First-principles data

Formula & Case & Method & Remark & Activation barrier from the adsorbed reactant [eV] & Energy of the transition state relative to the gas-phase reactant [eV] \\
\hline
reaction PhEt* → cyclo[C(CHCH3)CHCHCHCHCH]* + H* on Mo(111) & PhEt: ethylbenzene & optB88-vdW//rev-vdW-DF2 & the same calculation in rev-vdW-DF2 missed its lab check & 0.30 & -1.58 \\